[MACE-MPA-0 (machine-learned potential)] hexagonal Al6 Ba5 [P-6m2, hexagonal], potassium-on-barium substitution (5-fold site), 1/15 substitution: energy of substitution = 1.0 eV
[BLYP] InNbO4 [P2/c], Ge substituting for Nb, 1 in 4 (remark: doubtful: it includes the strain energy of another functional's geometry): energy of substitution = 7.4 eV
[GAM] triclinic Al1 As3 Ga7 N5 [P1, triclinic], phosphorus-on-nitrogen substitution (site 3 of 5), 1/10 substitution (remark: doubtful: it includes the strain energy of another functional's geometry): energy of substitution = -0.4 eV
[r²SCAN+SOC] hexagonal Sc5 Si3 [P6_3/mcm, hexagonal], tantalum-on-scandium substitution (8-fold site), 1/30 substitution (remark: doubtful: it includes the strain energy of another functional's geometry): energy of substitution = 0.8 eV
[r2SCAN] tetragonal Ge2 In1 Yb2 [P4/mbm, tetragonal], silver-on-indium substitution, 1/6 substitution: energy of substitution = 0.4 eV
[vdW-DF2] cubic Hf6 In1 Sb1 [Pm-3, cubic], lead-on-antimony substitution, 1/4 substitution: energy of substitution = 0.7 eV
[vdW-DF-C09] tetragonal silver zinc phosphate [I-4, tetragonal], silicon-on-phosphorus substitution, 1/5 substitution (remark: doubtful: it includes the strain energy of another functional's geometry): energy of substitution = 0.0 eV
[PET-OMAD-S (machine-learned potential)] monoclinic B1 S4 Sr1 Y1 [P2_1/m, monoclinic], beryllium-on-boron substitution, 1/4 substitution: energy of substitution = -0.7 eV
[MS0] tetragonal Ag2 Ge1 Mg1 S4 [I-4, tetragonal], selenium-on-sulfur substitution, 1/16 substitution (remark: doubtful: it includes the strain energy of another functional's geometry): energy of substitution = 0.3 eV
[LDA] cubic BAs [F-43m], Cu substituting for B, 1 in 27 (remark: doubtful: it includes the strain energy of another functional's geometry): energy of substitution = 2.2 eV
[r2SCAN] orthorhombic Nb13 Rh3 [Amm2, orthorhombic], palladium-on-rhodium substitution (next to 11 Nb and 3 Rh), 1/6 substitution: energy of substitution = 0.5 eV
[MACE-MPA-0 (machine-learned potential)] hexagonal tin ditelluride [P6_3mc, hexagonal], antimony-on-tellurium substitution (site 1 of 2), 1/16 substitution (remark: doubtful: it includes the strain energy of another functional's geometry): energy of substitution = -0.1 eV
[AM05] trigonal Cr2 Mn1 O8 Sr1 [P-3, trigonal], tungsten-on-chromium substitution, 1/6 substitution (remark: not the ground state; doubtful: it includes the strain energy of another functional's geometry): energy of substitution = -0.9 eV
[HSE06] monoclinic Ag1 Al2 Cu1 Ta2 [Pm, monoclinic], tungsten-on-tantalum substitution (next to 2 Ag, 7 Al, 3 Cu and 4 Ta), 1/12 substitution (remark: doubtful: it includes the strain energy of another functional's geometry): energy of substitution = 0.7 eV
[PBEsol] triclinic In2 Rb4 S5 [P-1, triclinic], thallium-on-indium substitution (site 2 of 2), 1/8 substitution: energy of substitution = 1.3 eV
[r2SCAN] monoclinic Ag2 Al7 Y3 [C2/m, monoclinic], zinc-on-aluminum substitution (6-fold site), 1/21 substitution: energy of substitution = 0.2 eV
[SevenNet-l3i5 (machine-learned potential)] monoclinic K1 Rb1 S4 Sb2 [C2, monoclinic], tin-on-antimony substitution (site 2 of 2), 1/8 substitution: energy of substitution = 0.0 eV
[r2SCAN] trigonal Cu2 Hf1 P2 [P-3m1, trigonal], scandium-on-hafnium substitution, 1/6 substitution: energy of substitution = -0.7 eV
[r2SCAN] wolframite-type magnesium molybdate [P2/c, monoclinic], lead-on-molybdenum substitution, 1/4 substitution: energy of substitution = 8.9 eV
[LAK] SrCaBi6 [P4/mmm], Cd substituting for Bi (next to 8 Bi and 4 Sr), 1 in 24 (remark: doubtful: it includes the strain energy of another functional's geometry): energy of substitution = -0.1 eV
[MACE-MPA-0 (machine-learned potential)] monoclinic lithium barium phosphate, nitrogen-on-oxygen substitution (site 2 of 4), 1/24 substitution: energy of substitution = 4.6 eV
[optPBE-vdW] tetragonal Cu4 Ti3 [I4/mmm, tetragonal], bismuth-on-titanium substitution (10-fold site), 1/15 substitution (remark: doubtful: it includes the strain energy of another functional's geometry): energy of substitution = 1.6 eV
[r2SCAN] cubic ordered Hf0.5Zr0.5V2 [F-43m, cubic], titanium-on-hafnium substitution, 1/4 substitution: energy of substitution = 0.1 eV
[r2SCAN] trigonal Cu2 La1 Sb2 Sr1 [P-3m1, trigonal], potassium-on-lanthanum substitution, 1/4 substitution: energy of substitution = 1.9 eV